Calculated properties

- MgCdSn2O6 [R3], Al substituting for Sn (site 1 of 2), 25% Al: DFT-PBEsol lattice constant a 5.305 Å, lattice constant c 14.31 Å, mean distance from the doped site to its 6 nearest neighbours 1.957 Å, change in volume per atom -4.166 %
- cubic perovskite CsNbO3: DFT-PBEsol bulk modulus 181 GPa
- rock salt ZnO [No. 225], (001) surface plane, 10.7 Å thick film: PBE0@PBE electron affinity 3.63 eV [experiment: ZnO (P63mc): electron affinity 4.2 eV (approximate)]
- Na2LiBi3S6 [C2/m]: PET-OMat-S (machine-learned potential) formation energy -0.74 eV/atom
- ordered GaTe0.5Se0.5 [No. 8], free-standing 2D crystal, 1 ML: PBE+D3(BJ) (remark: doubtful) electron affinity 3.84 eV
- AgCuAl3 [P3m1], Li substituting for Ag, 1 in 6: DFT-r2SCAN (remark: doubtful) substitution energy -0.06 eV
- SnHf2O6 [No. 21]: SevenNet-l3i5 (machine-learned potential) volume 25.0 Å³/atom
- ordered In0.3Ga0.5Al0.2Sb [No. 6]: r²SCAN+D3(BJ) (remark: doubtful: it includes the strain energy of another functional's geometry) formation energy -0.19 eV/atom